Calculated properties

formula & method & remark & shortest Hf–N bond length between adsorbate and surface [angstrom] & d$_{min}$(Hf_ads-Hf_surf) [angstrom] & shortest C–Hf bond length between adsorbate and surface [angstrom] & shortest H–Hf bond length between adsorbate and surface [angstrom] & shortest N–Hf bond length between adsorbate and surface [angstrom] & maximum Hf-N bond length within the adsorbate [angstrom] \\
\hline
Hf(HN(CH3)2)(NH2)Cp adsorbed on Hf/N-terminated HfN(100) & rev-vdW-DF2 & the program warned about an electronic state & 2.16 & 3.08 & 2.59 & 2.29 & 2.29 & 2.52 \\